DFT results

compound & symmetry & theory & result \\
\hline
ThCs2Br5Cl & I4mm & r2SCAN+rVV10 & in-plane (ab) hole effective mass 1.4 m_e; hole eff. mass (c direction) 7.1 m_e \\
C10H6Cl4CuF2N2 & P-1 & r2SCAN+rVV10 & number of electrons in occupied 1s states per H atom 0.7; band center ε_1s − E_VBM of occupied H states -6.49 eV; number of electrons in occupied 3p states per Cl atom 5.3; band center ε_3p − E_VBM of occupied Cl states -2.42 eV; number of electrons in occupied 2p states per F atom 5.2; band center ε_2p − E_VBM of occupied F states -6.43 eV \\
IrRu5Tc2 & Amm2 & r²SCAN & orbital-resolved DOS at E_F for Tc 4d (eV⁻¹ per Tc atom) 0.62; orbital-resolved DOS at E_F for Ru 4d (eV⁻¹ per Ru atom) 0.67; orbital-resolved DOS at E_F for Ir 5d (eV⁻¹ per Ir atom) 0.40 \\
Ag2ZnSiS4 & Pmn21 & r2SCAN+SOC & SOC-induced valence-band spin splitting 0.00 meV; coefficient α of the SOC-induced valence-band spin splitting 0.07 eV Å; conduction-band spin splitting Δ_c 0.00 meV \\
LaIr2GeSi & I4mm & r²SCAN & shear modulus G 98.5 GPa; E-modulus 242 GPa; Poisson's ratio ν 0.23; ρ_calc 11.4 g cm⁻³; bulk modulus B 145 GPa; universal elastic anisotropy index 0.31 \\
MoNaRb2OF5 & Fmm2 & r2SCAN+U shifted to the HSE06 gap & refractive index n along [100] at λ = 589 nm 1.55; refractive index n_b at 589 nm 1.54; refractive index along the c axis at 589 nm 1.71 \\
MoWSc & Imma & r²SCAN & density of states at the Fermi energy 1.04 per eV per atom \\
NpLi2Se3 & Cmmm & r²SCAN & E_hull 14 meV/atom; E_coh per atom 4.07 eV/atom; ρ_calc 5.46 g cm⁻³; SOC-corrected formation energy -1.544 eV/atom \\